DFT results

Task: estimate the r2SCAN+rVV10 result for AgNO2 in C2.
Answer: single-crystal elastic constant C11 58.2 GPa, single-crystal elastic constant C12 46.3 GPa, single-crystal elastic constant C13 25.8 GPa, single-crystal elastic constant C22 174 GPa, single-crystal elastic constant C23 30.4 GPa and single-crystal elastic constant C33 46.8 GPa

Q: What does r2SCAN+rVV10 give for C17H15BrO2 in #4?
A: The energy above the ground-state hull is 203 meV/atom, the E_coh is 5.05 eV per atom and the crystal density is 1.65 g/cm^3.